Computed values

the surface reaction CH3CH2I_ads → C2H5_ads + I_ads on Mo(110) with 1.8 × 10¹⁴ cm⁻² of preadsorbed CH2CHCHCH2 (surface cell area 1.12 nm²) was studied in harmonic transition-state theory on optB88-vdW//rev-vdW-DF2 (remark: the same calculation in rev-vdW-DF2 missed its lab check on clean surfaces' barriers; the layer has a lower arrangement that the search missed; the saddle is mainly another motion than the bond's breaking; further bonds break past the saddle), where its log10 kf(200 °C) in s⁻¹ equals 11.8, its log10 kf(300 °C) in s⁻¹ equals 12.0, its log10 kf(400 °C) in s⁻¹ equals 12.1 and its log10 of the reverse reaction rate per site in s⁻¹ at unit coverages and 300 °C equals -5.0.

Within harmonic transition-state theory on rev-vdW-DF2, the reaction HI* → H* + I* on Ru(0001) precovered with 6.9 Cl per nm² (1.02 nm² cell) (remark: this method missed its lab check on clean surfaces' barriers) is found to have a log10 kf(200 °C) in s⁻¹ of 11.8, a log10 kf(300 °C) in s⁻¹ of 12.0, a log10 kf(400 °C) in s⁻¹ of 12.2 and a log10 of the reverse reaction rate per site in s⁻¹ at unit coverages and 300 °C of 1.7.

the formation of cyclo[C(CH3)(SiI)CHCHCHCH]* and I* from cyclo[C(CH3)(SiI2)CHCHCHCH]* on the Sc/Si-terminated ScSi(010) slab (bulk axes c < a < b) was studied in harmonic transition-state theory on rev-vdW-DF2 (remark: this method missed its lab check on barriers; a pose with a barely broken bond is lower; further bonds break past the saddle), where its log10 kf(200 °C) in s⁻¹ equals 10.7, its log10 kf(300 °C) in s⁻¹ equals 11.0 and its log10 kf(400 °C) in s⁻¹ equals 11.2.

Within harmonic transition-state theory on r²SCAN+rVV10//rev-vdW-DF2, the reaction Al(CH3)2Cl* → Al(CH3)Cl* + CH3* on Al/Ni-terminated NiAl(110) precovered with 3.7 (Cp) per nm² (1.64 nm² cell) (remark: the same calculation in rev-vdW-DF2 missed its lab check on clean surfaces' barriers; may be too fast, as any rise to the separated fragments isn't counted) is found to have a log10 kf(200 °C) in s⁻¹ of -0.9, a log10 kf(300 °C) in s⁻¹ of 1.1, a log10 kf(400 °C) in s⁻¹ of 2.5 and a log10 of the reactive sticking coefficient at 300 °C, neglecting site blocking by the layer of -9.8.

the reaction SiCl2CH3* → CH3* + SiCl2* on Co/Si-terminated CoSi2(110) was studied in harmonic transition-state theory on optB88-vdW//rev-vdW-DF2 (remark: the same calculation in rev-vdW-DF2 missed its lab check on barriers), where its log10 kf(200 °C) in s⁻¹ equals 1.3, its log10 kf(300 °C) in s⁻¹ equals 3.2, its log10 kf(400 °C) in s⁻¹ equals 4.5 and its log10 of the reverse reaction rate per site in s⁻¹ at unit coverages and 300 °C equals 5.8.

the reaction HCHO* → HCO* + H* on Rh(111) precovered with 1.3 hfac per nm² (1.57 nm² cell, hfac: hexafluoroacetylacetonate) was studied in harmonic transition-state theory on optB88-vdW//rev-vdW-DF2 (remark: the same calculation in rev-vdW-DF2 missed its lab check on clean surfaces' barriers), where its log10 kf(200 °C) in s⁻¹ equals 12.1, its log10 kf(300 °C) in s⁻¹ equals 12.3, its log10 kf(400 °C) in s⁻¹ equals 12.5 and its log10 of the reverse reaction rate per site in s⁻¹ at unit coverages and 300 °C equals 7.6.

the reaction Ir(CH2CHCHCH2)(Cp)* + O* → Ir(cyclo[CCHCHCHCH])(CH2CHCHCH2)* + OH* on Ir(111) precovered with 7.4 O per nm² (surface cell area 1.61 nm²) was studied in harmonic transition-state theory on RPBE//rev-vdW-DF2 (remark: may be too fast, as any rise to the separated fragments isn't counted), where its log10 of the forward rate constant in s⁻¹ at 200 °C, per site at unit coverages equals 7.0, its log10 of the forward rate constant in s⁻¹ at 300 °C, per site at unit coverages equals 8.2 and its log10 of the forward rate constant in s⁻¹ at 400 °C, per site at unit coverages equals 9.0.

Within harmonic transition-state theory on optB88-vdW//rev-vdW-DF2, the reaction Sc(Me-amd)3* → Sc(CH3NC(CH3)NCH2)(Me-amd)2* + H* on Al/Sc-terminated Al3Sc(111) precovered with 6.9 CH3 per nm² (2.03 nm² cell, Me-amd: N,N'-dimethylacetamidinate) (remark: the same calculation in rev-vdW-DF2 missed its lab check on clean surfaces' barriers; may be too fast, as any rise to the separated fragments isn't counted) is found to have a log10 kf(200 °C) in s⁻¹ of -1.4, a log10 kf(300 °C) in s⁻¹ of 1.1, a log10 kf(400 °C) in s⁻¹ of 2.9 and a log10 of the reactive sticking coefficient at 300 °C, neglecting site blocking by the layer of -8.3.

Within harmonic transition-state theory on r²SCAN+rVV10//rev-vdW-DF2, NH2_ads + O_ads → NH_ads + OH_ads on mixed Al/Cu-terminated η2-CuAl(001) (b < c < a) (remark: the same calculation in rev-vdW-DF2 missed its lab check on barriers) is found to have a log10 of the forward rate constant in s⁻¹ at 200 °C, per site at unit coverages of 3.4, a log10 of the forward rate constant in s⁻¹ at 300 °C, per site at unit coverages of 5.1, a log10 of the forward rate constant in s⁻¹ at 400 °C, per site at unit coverages of 6.2 and a log10 of the reverse reaction rate per site in s⁻¹ at unit coverages and 300 °C of 11.1.

the dissociation of adsorbed CH3CH(CH2)OH into adsorbed CH3C(CH2)OH and H on Pt(111) was studied in harmonic transition-state theory on RPBE//rev-vdW-DF2, where its log10 kf(200 °C) in s⁻¹ equals 11.3, its log10 kf(300 °C) in s⁻¹ equals 11.7, its log10 kf(400 °C) in s⁻¹ equals 12.0 and its log10 of the reverse reaction rate per site in s⁻¹ at unit coverages and 300 °C equals 8.7.

the reaction AlBr* → Al* + Br* on Al-terminated D023-ZrAl3(110) was studied in harmonic transition-state theory on r²SCAN+rVV10//rev-vdW-DF2 (remark: the same calculation in rev-vdW-DF2 missed its lab check on barriers), where its log10 kf(200 °C) in s⁻¹ equals 8.6, its log10 kf(300 °C) in s⁻¹ equals 9.2, its log10 kf(400 °C) in s⁻¹ equals 9.7, its log10 of the reverse reaction rate per site in s⁻¹ at unit coverages and 300 °C equals 6.3 and its log10 of the reaction probability per incident gas molecule at 300 °C equals 0.0.

Within harmonic transition-state theory on rev-vdW-DF2, the reaction AlCpI* → AlI* + (Cp)* on Al/Cu-terminated θ-CuAl2(101) (remark: this method missed its lab check on barriers) is found to have a log10 kf(200 °C) in s⁻¹ of 9.7, a log10 kf(300 °C) in s⁻¹ of 10.2, a log10 kf(400 °C) in s⁻¹ of 10.5 and a log10 of the reverse reaction rate per site in s⁻¹ at unit coverages and 300 °C of 10.2.